Simulation summary

We ran PBEsol on r2SCAN geometries on Cu migration by the vacancy mechanism in Al [Fm-3m] (on Al's site, paired with a vacancy of Al) (remark: the same calculation in r2SCAN missed its lab check on differences between solutes) and found that its Ea for diffusion, equilibrium cv is 1.31 eV and its activation energy for diffusion with a frozen-in vacancy concentration is 0.62 eV. We ran r²SCAN on Ge diffusion via vacancies in WSi₂ (tungsten disilicide) [I4/mmm, tetragonal] (on Si's site, paired with a vacancy of Si, rich limits set by the pure elements or spontaneous vacancies, ignoring other compounds) (remark: this method missed its lab check; may not be converged with the cell's size; diffusion in real samples may be far faster) and found that its activation energy of diffusion with equilibrium vacancies, W-rich is 2.15 eV and its activation energy of diffusion with equilibrium vacancies, Si-rich is 2.61 eV.